We ran ωB97X-D3(BJ) on gaseous NiF(iPr-amd)⁺ (quartet, cation of: (N,N'-diisopropylacetamidinato)fluoronickel) (remark: a ground state's spin is unsure) and found that its nickel–fluorine distance is 1.727 angstrom, its r(Ni-N) (center to ligand) is 1.993 angstrom, its smallest F–Ni–N bond angle is 135 deg, its θ$_{max}$(F–Ni–N) is 141 deg and its N–Ni–N interatomic angle is 65 deg.

When the reaction N2H4(g) + CH3* → N2H3* + CH4(g) (exchange with a surface group; the molecule's H atom bonds to the surface group's C atom, and the rest of the molecule stays on the surface) at a surface Ga atom on GaN (10$\bar{1}$0) surface, otherwise clean (neighbouring N atom carrying H, lateral cell area 1.32 nm²) is calculated with RPBE//r²SCAN+rVV10 (remark: not checked against measurements), the ΔE$_{ads}$ before reaction (negative if bound) is -1.21 eV, the reaction energy with both reactants and products at infinite separation is -0.47 eV, the product-complex energy relative to the separated reactants (products adsorbed, not yet desorbed) is -0.35 eV and the energy of desorption of the gaseous product is -0.12 eV.

We ran HISS on the oxygen vacancy with an added nitrogen atom near the interface of monoclinic HfO$_2$(001) deposited on amorphous SiO$_2$ (0.6 Å from interface 1 on the amorphous SiO$_2$ side) (remark: one site in one model; the defect moves or rebonds away from this site; includes a wider rearrangement of the stack; not checked against measurements) and found that its energy required to remove the N atom to a free neutral atom at fixed defect charge +1 is 4.52 eV and its binding energy (positive if bound) relative to a free N atom (Fermi level at mid-gap of monoclinic HfO2) is 2.22 eV.

When Cl_N in an amorphous HfO$_2$/amorphous SiO$_2$ stack between TiN(001) electrodes with 1.7 excess O per nm² (in the electrode's outer plane at interface 1 (with the amorphous HfO2), at a site bonded to 5 Ti, 8.6×10¹³ per cm²) is calculated with r2SCAN (remark: one site in one model; not checked against measurements), the formation energy at the metal gate Fermi level, chemical potentials from Cl$_2$ and N$_2$ molecules is 2.01 eV.

When a F$_{i}$-Mg$_{In}$ pair in bixbyite indium oxide in Ia$\bar{3}$, cubic (charge -1, spin 1/2, on the In site with 6 O at a mean 2.18 Å, about C1 symmetry, nucleus: Mg with 6 O at 2.01 to 2.20 Å, part of the defect, 2.01 Å from the atom with the most spin) is calculated with HSE06 (remark: a lower, rearranged state exists; the isotropic part lacks core polarization), the ²⁵Mg Fermi contact term a$_{iso}$ is 3.32 MHz and the anisotropic ²⁵Mg hyperfine coupling constant b (A∥ = a + 2b) is -0.36 MHz.

When one impact of a neutral 15 eV Ar atom on bare TiN(100) (incident along the normal, aimed at a point 0.1 Å from the highest atom, which is N, on a line that passes 0.10 Å from N at the top and 0.10 Å from Ti 2.2 Å below the top, slab at 0 K, depths below the host's highest atom, negative above it) is calculated with r²SCAN molecular dynamics (remark: one trajectory, not a mean), the E$_{kin}$ of the slab at 1.3 fs is 0.00 eV, the E$_{kin}$ of the slab at 8.9 fs is 0.00 eV, the E$_{kin}$ of the slab at 16.7 fs is 0.04 eV, the E$_{kin}$ of the slab at 25.2 fs is 1.35 eV, the E$_{kin}$ of the slab at 44.6 fs is 4.87 eV and the E$_{kin}$ of the slab at 47.2 fs is 4.41 eV.

We ran PBEsol on the band of the Ge-O stretch of OH bonded to Ge (mixed with the motion of the slab's own bonds; the lower in wavenumber of 2 such; one mode per cell) at the reacting site after the step Ge-O-H* + Hf(NMe2)4 → Ge-O-Hf(NMe2)3* + HNMe2 (earlier: GeCl4 binds at O-H and loses Cl as HCl, then H2O replaces the grafted group's Cl with OH, releasing HCl (three times)) on α-cristobalite SiO$_2$(101) surface with 4.9 single silanol groups per nm² (1.6 nm² per periodic cell) (remark: such values missed their lab check in r2SCAN+rVV10; the product may have lower forms; less sure, as it couples to atoms that were held) and found that its harmonic vibrational wavenumber ν̃ is 699 cm-1.

We ran HSE06 ΔSCF on r²SCAN geometries on a Bi dopant on an Al site in rhombohedral LaAlO₃ in R3̄c (charge 0, atom: Al with 6 O at 1.78 to 1.95 Å, 3.8 Å from the defect) (remark: such values missed their lab check, which had only other elements) and found that its ΔBE(Al 2p) vs. defect-free bulk is -0.32 eV.

When gaseous AlCl (name: aluminium monochloride) is calculated with G0W0@ωB97X-D3(BJ)//ωB97X-D3(BJ), the E$_B$ of occupied level 1 (numbered from the HOMO, degenerate levels grouped) is 9.4 eV.

When O$_2$/IrO$_2$(110), clean surface (molecular adsorption, coverage 0.83 nm⁻²) is calculated with r²SCAN+rVV10 (remark: the program warned about an electronic state; the thin slab distorts), the adsorption-induced deformation energy of the surface is 0.98 eV, the adsorbate distortion energy is 0.71 eV, the interaction term of the adsorption energy, with adsorbate and surface in their deformed geometries is -3.68 eV, the nonlocal correlation contribution to the adsorption energy (dispersion) is -0.21 eV, the ΔZPE of adsorption is 0.07 eV and the highest harmonic wavenumber of the adsorbate is 822 cm-1.

When a Ti atom (bonded to 4 F, and to O of the surface) of intact adsorbed TiF4 on 0.25 ML O(hcp)/Ru(0001)-(2×2) (adsorption density 0.99 nm⁻²) is calculated with r²SCAN ΔSCF on r²SCAN+rVV10 geometries (remark: its lab check passed, but had no case like this; its calibration, in a metal, may not carry over; a bond of the surface opens; less sure for a transition metal in a compound), the E$_B$(Ti 2p3/2) (E$_F$ = 0, calibrated to one experimental line) is 456.61 eV.

When one adsorbed Fe atom on an Nb(110) substrate is calculated with PBEsol (remark: the same calculation in r2SCAN+rVV10 missed its lab check on barriers; functionals disagree on its spin), the activation energy for adatom hopping along the easiest direction is 0.379 eV.

We ran r²SCAN molecular dynamics on one impact of a neutral 50 eV Ar atom on p(2×1)-O/Mo(110) with O at 0.5 ML in 3-fold hollow sites (incident at 30° from the normal, on a line that passes 0.18 Å from Mo at the top and 1.82 Å from O 1.1 Å above the top, slab at 0 K, depths below the host's highest atom, negative above it) (remark: one trajectory, not a mean) and found that its depth z of the projectile 0.8 fs into the simulation is -4.10 angstrom, its depth z of the projectile 5 fs into the simulation is -3.54 angstrom, its depth z of the projectile 9.2 fs into the simulation is -2.98 angstrom, its depth z of the projectile 13.4 fs into the simulation is -2.42 angstrom, its depth z of the projectile 17.6 fs into the simulation is -1.86 angstrom and its depth z of the projectile 22.8 fs into the simulation is -1.26 angstrom.

We ran rev-vdW-DF2 on the Zr_Cu substitutional defect at the coincidence interface of θ-CuAl$_2$(001) terminated by Al and two graphene layers (1 solute atom/1.08 nm², supercell matching 3:20 surface cells, rotation θ = 15°, ε(graphene) = 3.5%, -0.4%) (remark: not checked against measurements; an idealized interface, with no sites tried inside the graphene; a lower, rearranged form isn't counted) and found that its minimum segregation energy over all sites, relative to a substitutional site in bulk CuAl$_2$ (negative if bound) is -0.94 eV.

When transition state 3 along the aqueous-phase H$_2$O$_2$ oxidation pathway of the In-P bond in cluster In(OH)$_2$(H$_2$O)-PH$_2$, representing InP (3 further explicit waters, etchant at 1 mol/L, multistep oxidation; at this point: In-O forms and 2 H transfers) is calculated with B3LYP-D4/C-PCM, the d(In–P) for the bond to the leaving group is 2.556 angstrom, the magnitude of the imaginary wavenumber is 435 cm-1, the d(In–O) of the forming bond is 2.552 angstrom and the angle between the forming bond and the leaving-group bond is 76 deg.

We ran one-shot HSE06 on r²SCAN+rVV10 orbitals and geometries on a free-standing (112) film of 8 cation layers cut from tetragonal (P42/nmc) HfO2 (indexed on a 3.6 × 3.6 × 5.2 Å cell, with 4 H2O taken up on each face per 36 Å² cell) (remark: not checked against measurements; it may have no barrier to the lower form; only metastable) and found that its E$_{rel}$ w.r.t. monoclinic P21/c bulk and H$_2$O(g) at 0 K is 39.7 meV per cation.

When a Zn atom (bonded to 4 O; 3.62 Å from the defect) at interstitial H (charge +1; as a hydroxyl; nearest metals Zn at 2.3 Å, Zn at 2.4 Å, Ga at 2.8 Å, Zn at 3.1 Å and Ga at 3.2 Å) in amorphous In-Ga-Zn oxide (In:Ga:Zn = 1:1:2) is calculated with HSE06 on r²SCAN geometries (remark: such values missed their lab check; a learned potential made the glass), the ⁶⁷Zn NQCC (C_Q) is -16.2 MHz.

When gaseous CoCp(C2H4) (name: (cyclopentadienyl)(ethylene)cobalt) is calculated with G0W0@ωB97X-D3(BJ)//ωB97X-D3(BJ) (remark: not checked against measurements), the E$_B$ of occupied level 1 (numbered from the HOMO, degenerate levels grouped) is 7.5 eV, the E$_B$ of occupied level 2 (numbered from the HOMO, degenerate levels grouped) is 7.6 eV, the E$_B$ of occupied level 3 (numbered from the HOMO, degenerate levels grouped) is 7.8 eV, the E$_B$ of occupied level 4 (numbered from the HOMO, degenerate levels grouped) is 8.1 eV, the E$_B$ of occupied level 5 (numbered from the HOMO, degenerate levels grouped) is 8.2 eV and the E$_B$ of occupied level 6 (numbered from the HOMO, degenerate levels grouped) is 8.8 eV.

We ran HISS on a single O vacancy near where noncrystalline Al$_2$O$_3$ meets the (11$\bar{2}$0) face of ZnO (in a-Al$_2$O$_3$, 5.3 Å from interface 1, site bonded to 3 Al, E$_F$ at the ZnO VBM, referenced to molecular O$_2$) (remark: one site in one model; not converged with the cell's size; not checked against measurements) and found that its formation energy (q = +1) is 3.24 eV.

We ran RPBE on r²SCAN geometries on interstitial Pd (Pd$_{i}$) diffusion in Ti$_2$AlN (titanium aluminum nitride) in P6$_3$/mmc, hexagonal (remark: not checked against measurements) and found that its migration barrier within the (001) plane is 0.35 eV, its upper bound on the migration barrier for three-dimensional diffusion is 8.77 eV and its highest saddle-point energy along the Pd diffusion path relative to bulk Pd is 1.08 eV.

When wurtzite ZnS with 33.3% Ca on the cation sublattice (zero stress, one Zn$_{32}$Ca$_{16}$S$_{48}$ SQS supercell, coherent switching path through the planar layered-hexagonal structure) is calculated with LDA (remark: the same calculation in r2SCAN+rVV10 missed its lab check; real films switch at far lower fields), the E$_c$,int from the path's maximum slope, forward direction is 19.6 MV/cm and the theoretical intrinsic coercivity from the steepest slope of the polarization-reversal path, backward is 17.9 MV/cm.

We ran ωB97X-D3(BJ) on the transition state of the gas-phase abstraction Ru(CH2CHCHCH2)(PhEt) + NH2 → Ru(cyclo[C(CHCH3)CHCHCHCHCH])(CH2CHCHCH2) + NH3 (doublet path; PhEt: ethylbenzene) and found that its magnitude of the imaginary wavenumber is 1817 cm-1, its Hirshfeld charge of the first reactant fragment is 0.08 e and its net spin population on the first reactant fragment is 0.45.

We ran LAK on r²SCAN geometries on a Ga atom (bonded to 5 O at 1.90 to 1.98 Å) in amorphous multicomponent oxide with In, Ga and Zn cations in a mole ratio of 1:4:1 (sample 3, generated by quenching, no defect introduced) (remark: such values missed their lab check; a learned potential made the glass) and found that its nuclear quadrupole coupling constant C_Q of ⁷¹Ga is 16.0 MHz.

We ran LAK on r²SCAN geometries on a Zn atom (bonded to 5 O at 1.96 to 2.19 Å) in amorphous multicomponent oxide with In, Ga and Zn cations in a mole ratio of 2:1:3 (sample 5, generated by quenching, no defect introduced) (remark: such values missed their lab check; a learned potential made the glass) and found that its ⁶⁷Zn NQCC (C_Q) is 7.4 MHz.

We ran HSE06 on a B$_{S}$ center in 1T-hafnium disulfide (remark: a charge may not be stable) and found that its (+1/-2) defect level above the top of the valence band is 1.70 eV and its (+1/-2) defect level below the bottom of the conduction band is 0.16 eV.

We ran PBEsol on r²SCAN geometries on a Zr$_{Si}$ center in pentatitanium trisilicide (Ti$_5$Si$_3$) in P6$_3$/mcm, hexagonal (remark: not checked against measurements) and found that its solution energy of Zr relative to bulk Zr and bulk Si is 4.10 eV.

We ran PBEsol on rescaled r²SCAN geometries on one additional H atom incorporated in an amorphous Ta$_{75}$Si$_{25}$ matrix (single supercell, highest TS on the easiest percolation path, d(Ta) = 1.85, 1.89, 1.91 Å, w/o ZPE) (remark: the same calculation in r2SCAN missed its lab check on diffusion barriers; for H in metallic glasses such barriers are mostly above the measured ones; a learned potential made the glass) and found that its E$_a$ for permeation from H$_2$(g) per atom is -0.05 eV and its diffusion activation energy is 0.50 eV.

When a short-circuited Pt(111)/Hf$_{0.5}$Zr$_{0.5}$O$_2$(111)/Pt(111) capacitor with the film in the ferroelectric Pca2_1 phase (6 cation planes thick, ordered alloy, fcc Pt strained to fit the film, abrupt single-domain model, polarization counted from cubic fluorite, polarized from bottom to top, with one O vacancy just under cation plane 3 from the bottom (by its place in the cubic fluorite), on a site that is threefold in the bulk, one per 45 Å², neutral cell) is calculated with PBEsol with a finer k-mesh on r²SCAN+rVV10 geometries (remark: not checked against measurements; an electrode reconstructed; includes a local reversal of the film's polarization; the defect may be spread over several sites; includes a change in the film far from the defect; includes a slide or shear of the stack; includes the electrode's rearranging), the uncorrected vacancy formation energy referenced to O$_2$ at 0 K is 3.78 eV.

We ran HSE06 on the nitrogen vacancy with an added fluorine atom near the interface of Al$_2$O$_3$ deposited on GaN(0001) (0.9 Å from the Al$_2$O$_3$/N-face GaN(000$\bar{1}$) interface (interface 2), on the GaN side) (remark: one site in one model; a lower state of another sort isn't counted; not checked against measurements) and found that its binding energy of F in the p-type limit (E$_F$ at the GaN VBM, free-atom reference, positive if bound) is 5.40 eV.

We ran HSE06 ΔSCF on an O atom (bonded to 3 Al at 1.79 to 1.86 Å; 2.7 Å from the defect's centre; 1.2 Å into the amorphous Al2O3 from the interface) at an O vacancy (charge 0; 1.1 Å into the amorphous In3GaZn2O8 from the interface) in a stack of a-Al$_2$O$_3$/a-In$_3$GaZn$_2$O$_8$ stack (remark: atoms' shifts narrowly missed their lab check; one small model of the interface; includes a wider rearrangement of the stack; atoms move off their sites) and found that its O 1s binding energy shift relative to the average inside the defect-free amorphous Al$_2$O$_3$ is 0.48 eV.

We ran harmonic transition-state theory on rev-vdW-DF2 on the reaction Rh(acac)(cod)* → Rh(acac)* + cod* on Rh(211) precovered with 7.3 CO per nm² (1.78 nm² cell, acac: acetylacetonate, cod: 1,5-cyclooctadiene) (remark: this method missed its lab check on clean surfaces' barriers; DFT didn't follow the whole path; may be too fast, as any rise to the separated fragments isn't counted) and found that its log10 of the forward rate constant in s⁻¹ at 200 °C is -16.3, its log10 of the forward rate constant in s⁻¹ at 300 °C is -11.2, its log10 of the forward rate constant in s⁻¹ at 400 °C is -7.6 and its decadic logarithm of the reactive sticking coefficient at 300 °C in the absence of blocking by the layer is -13.5.

When the reaction 1/2 Cl2(g) → Cl(surface) on initially bare InP(110), after adsorbing 4.1 Cl per nm² (1.47 nm² cell) is calculated with r²SCAN+rVV10 (remark: this method missed its lab check on metals; a rebuilt layer, which a real surface needn't reach), the average reaction energy from 2.7 per nm² to this coverage is -1.99 eV.